Computed values

We ran RPBE on r2SCAN geometries on a primary B recoil in cubic boron nitride (BN) [No. 216] (E_PKA = 39.1 eV, single run, coordination 4 N, 184-atom box, 0 K, recoil angle ≈3° to [111] and 3° to a PKA-to-neighbor bond vector, impact parameter b = 0.1 Å for N 1.6 Å ahead) (remark: not checked against measurements) and found that its potential energy over the perfect crystal's (at the trajectory's highest frame) is 28.90 eV.
We ran r2SCAN molecular dynamics on a primary Ga recoil in InGaAs2 (single 24.8 eV PKA trajectory in CuAu-ordered zinc blende, 144-atom cell, T = 0 K, struck atom bonded to 4 As, kick [0.32 -1 -0.62] at 23° from the nearest bond, line passing 1.0 Å from the As atom 2.3 Å ahead) and found that its potential energy over the perfect crystal's (at 5.4 fs) is 1.14 eV, its potential energy over the perfect crystal's (at 8.21 fs) is 3.06 eV, its potential energy over the perfect crystal's (at 12.76 fs) is 8.07 eV, its potential energy over the perfect crystal's (at 18.35 fs) is 9.01 eV, its potential energy over the perfect crystal's (at 27.12 fs) is 4.28 eV and its potential energy over the perfect crystal's (at 40 fs) is 6.02 eV.
When a primary S recoil in tungsten disulfide (WS2) (2H form, one trajectory with 24.8 eV transferred to an atom bound to 3 tungsten atoms, supercell of 150 atoms at 0 K on the r2SCAN+rVV10 lattice, initial momentum approx. 3° off [10-10] and 65° off the direction toward a bonded neighbour, its line passing 1.4 Å from the W site 3.7 Å further on) is calculated with PBEsol on r2SCAN geometries (remark: not checked against measurements; may be off, as a trajectory didn't conserve energy well), the potential energy over the perfect crystal's (at the trajectory's highest frame) is 18.70 eV.
We ran r²SCAN on a recoiling O atom in InGaZnO4 (layered, Ga/Zn-ordered structure, axes b < a < c, bonded to 3 In and 1 Zn, 182-atom cell at 0 K, kicked along [0.04 1 0.49], 31° from pointing at a bonded neighbour, on a line that passes 1.1 Å from the O atom 2.6 Å ahead, one trajectory after a recoil of 20.6 eV) (remark: not checked against measurements; may be off, as a trajectory didn't conserve energy well) and found that its potential energy over the perfect crystal's (at the trajectory's highest frame) is 15.61 eV.
When a primary C recoil in hexagonal silicon carbide (SiC) [No. 186] (polytype 4H, site: one of the inequivalent positions, coordination: 4 Si, cell: 192 atoms at 0 K, recoil: ≈3° off a bond axis and away from that neighbor, angle to closest bond direction: 68°, angle to c: 112°, impact parameter: 1.6 Å to Si lying 3.2 Å ahead, recoil energy: 22.6 eV, one run) is calculated with r2SCAN molecular dynamics, the potential energy over the perfect crystal's (at 2.36 fs) is 1.64 eV, the potential energy over the perfect crystal's (at 3.55 fs) is 3.02 eV, the potential energy over the perfect crystal's (at 4.77 fs) is 4.52 eV, the potential energy over the perfect crystal's (at 7.33 fs) is 8.03 eV, the potential energy over the perfect crystal's (at 10.92 fs) is 13.13 eV and the potential energy over the perfect crystal's (at 16.38 fs) is 15.89 eV.
We ran HSE06 on r2SCAN geometries on a primary O recoil in hafnium oxide (HfO2) (monoclinic baddeleyite, a < b < c, β = 99°, PKA site CN = 4 (Hf), N = 192 atoms, T = 0 K, recoil angle ≈ 3° to [100] and 61° to a bonded neighbor's direction, O atom 2.8 Å ahead at impact parameter 1.1 Å, E_PKA = 42.8 eV, one MD run) (remark: not checked against measurements) and found that its potential energy over the perfect crystal's (at the trajectory's highest frame) is 30.48 eV.
When a primary In recoil in cubic indium phosphide (InP) [No. 216] (E_PKA = 11.9 eV, single run, coordination 4 P, 144-atom box, 0 K, recoil angle ≈3° to [111] and 3° to a PKA-to-neighbor bond vector, impact parameter b = 0.1 Å for P 2.5 Å ahead) is calculated with r2SCAN molecular dynamics, the potential energy over the perfect crystal's (at 7.73 fs) is 0.71 eV, the potential energy over the perfect crystal's (at 10.33 fs) is 1.34 eV, the potential energy over the perfect crystal's (at 15.84 fs) is 2.99 eV, the potential energy over the perfect crystal's (at 22.27 fs) is 3.59 eV, the potential energy over the perfect crystal's (at 32.81 fs) is 3.11 eV and the potential energy over the perfect crystal's (at 50.43 fs) is 5.53 eV.